DFT results

SevenNet-l3i5 (machine-learned potential) run on rhombohedral gallium monophosphide (GaP) (R-3m, no. 166) finished: energy relative to the wurtzite structure = 129.7 meV/atom
AM05 run on C15 yttrium dialuminide finished: density of states within about 0.2 eV of the Fermi level = 0.639 states/eV per atom